{"compound": "layered hexagonal AlN alloyed with Ca and Zr (16.7% and 16.7% of the cation sublattice, respectively), flat layers imposed", "system": "pinned to the wurtzite polymorph's (0001) surface mesh, biaxial in-plane strain of -1%, cation disorder from a single Al32Ca8Zr8N48 SQS", "method": "HSE06 on r²SCAN+rVV10 geometries", "remark": "this method missed its lab check", "calculated band gap (counting any defect levels) [eV]": 2.19}
{"compound": "polar orthorhombic (Pca21) HfO2 with Gd on 12.5% of the cation sites and compensating vacancies on 3.12% of the O sites", "system": "(111) film at -2% biaxial strain, one quasi-random Hf28Gd4O62 cell, uniform polarization reversal with oxygen crossing the cation planes, through Pbcm", "method": "HSE06 on r²SCAN+rVV10 geometries", "remark": "4f levels left out", "calculated band gap (at the transition state) [eV]": 4.79}
{"compound": "antipolar orthorhombic (Pbca) HfO2 with Y on 6.25% of the cation sites and compensating vacancies on 1.56% of the O sites", "system": "clamped to the polar phase's (001) plane at -3% biaxial strain, in its own lowest orientation, one quasi-random Hf30Y2O63 cell", "method": "HSE06 on r²SCAN+rVV10 geometries", "remark": "not checked against measurements", "calculated band gap (counting any defect levels) [eV]": 5.42}
{"compound": "Ga/Y co-doped rocksalt AlN with 4.17% Ga and 4.17% Y on the cation sites", "system": "0 GPa, Al44Ga2Y2N48 quasirandom supercell, single configuration", "method": "DFT-PBEsol", "remark": "the same calculation in HSE06 missed its lab check", "calculated band gap (counting any defect levels) [eV]": 3.72}
{"compound": "layered hexagonal (held flat) AlN with C on 2.08% of the anion sites and O on 2.08% of the anion sites", "system": "no external stress, supercell composition Al48CN46O", "method": "HSE06 on r²SCAN+rVV10 geometries", "remark": "this method missed its lab check", "calculated band gap (counting any defect levels) [eV]": 4.60}
{"compound": "(Sc, Ta) co-doped BaZrO3 perovskite (1 Sc and 1 Ta on Zr sites per 8 f.u.)", "system": "lowest-energy configuration found, relaxed to zero stress, space group P2/m", "method": "DFT-PBEsol", "remark": "not checked against measurements; its symmetry isn't settled", "calculated band gap [eV]": 2.84}
{"compound": "Sn-doped Sr4Ti3O10 (Ruddlesden-Popper phase, 2 Ti replaced per 2 formula units)", "system": "lowest arrangement found, stress-free, space group Cmce", "method": "DD-PBE0 on r²SCAN+rVV10 geometries", "remark": "not checked against measurements; the Ruddlesden-Popper cell can't hold tilts that may lower it; functionals give different space groups", "calculated band gap [eV]": 3.77}
{"compound": "wz-ZnO:Li,In with 16.7% Li and 16.7% In as percentages of all cation sites", "system": "0 GPa, Zn32Li8In8O48 quasirandom supercell, single configuration", "method": "DFT (LDA)", "remark": "the same calculation in HSE06 missed its lab check", "calculated band gap (counting any defect levels) [eV]": 0.38}
{"compound": "GaSe monolayer supported on a polar α-In2Se3-like Al2Se3 monolayer", "system": "1×1/1×1 stacking, polar layer strained to match, polarization pointing toward GaSe on its tetrahedral side", "method": "rev-vdW-DF2 with spin-orbit coupling", "remark": "not checked against measurements", "calculated band gap [eV]": 0.86}
{"compound": "polar orthorhombic (Pca21) HfO2 with Ti on 6.25% of the cation sites", "system": "(001) film at +1% biaxial strain, one quasi-random Hf30Ti2O64 cell, uniform polarization reversal with oxygen crossing the cation planes, through Pbcm", "method": "HSE06 on r²SCAN+rVV10 geometries", "calculated band gap (at the transition state) [eV]": 4.65}
{"compound": "wurtzite GaN with Zn on 4.17% of the cation sites and Ge on 4.17% of the cation sites", "system": "stress-free, one quasi-random Ga44Zn2Ge2N48 cell, uniform polarization reversal through the layered hexagonal structure", "method": "HSE06 on r²SCAN+rVV10 geometries", "calculated band gap (at the transition state) [eV]": 2.63}
{"compound": "layered hexagonal AlN alloyed with Mg and Zr (8.33% and 8.33% of the cation sublattice, respectively), flat layers imposed", "system": "pinned to the wurtzite polymorph's (0001) surface mesh, biaxial in-plane strain of +2%, cation disorder from a single Al40Mg4Zr4N48 SQS", "method": "DFT (LDA)", "remark": "the same calculation in HSE06 missed its lab check", "calculated band gap (counting any defect levels) [eV]": 1.60}
{"compound": "a 3-layer stack of α-In2Se3-type In2S3 (fourfold side down) in AbBcA BaAcB AbBcA stacking", "system": "sites lettered from the bottom, anions in capitals", "method": "rev-vdW-DF2", "remark": "not checked against measurements; rough, as the gap is nearly or fully closed; a negative gap means that bands overlap", "calculated band gap [eV]": -0.05}
{"compound": "antipolar orthorhombic (Pbca) Hf0.75Zr0.25O2 with Gd on 6.25% of the cation sites and compensating vacancies on 1.56% of the O sites", "system": "stress-free, one quasi-random Hf23Zr7Gd2O63 cell", "method": "HSE06 on r²SCAN+rVV10 geometries", "remark": "not checked against measurements; 4f levels left out", "calculated band gap (counting any defect levels) [eV]": 5.44}
{"compound": "vertically stacked bilayer of ZrSSe over HfSe2 (ZrSSe ordered Se-Zr-S from below) in AbC BcA stacking", "system": "stacking order: bottom → top, anions: uppercase, in-plane lattices: strained to match", "method": "optB86b-vdW", "remark": "not checked against measurements", "calculated band gap [eV]": 0.25}
{"compound": "polar orthorhombic (Pca21) ZrO2 with Ti on 12.5% of the cation sites", "system": "(111) film at 0% biaxial strain, one quasi-random Zr28Ti4O64 cell, lowest unconstrained path found for polarization reversal in 32 formula units", "method": "HSE06 on r²SCAN+rVV10 geometries", "calculated band gap (at the transition state) [eV]": 4.97}